At the PBEsol ΔSCF on r²SCAN+rVV10 geometries level, a surface Al atom (bonded to 5 O; 0.9 Å below the surface's top heavy atom) of bare amorphous Al2O3 (remark: one small patch, and a learned potential made the glass) shows a ΔE$_{B}$(Al 2p3/2) relative to the substrate line of -0.17 eV.

According to LAK on r²SCAN geometries, an O atom (bonded to 2 In and 2 Zn; 2.91 Å from the defect) at interstitial H (charge +1; as a hydroxyl; nearest metals Zn at 2.5 Å, Ga at 2.6 Å, In at 2.6 Å, Zn at 2.9 Å and In at 3.1 Å) in amorphous InGaZnO$_{4}$ quenched at 270 K/ps (remark: such values missed their lab check; a learned potential made the glass) has a ¹⁷O quadrupolar coupling constant C_Q of 2.89 MHz.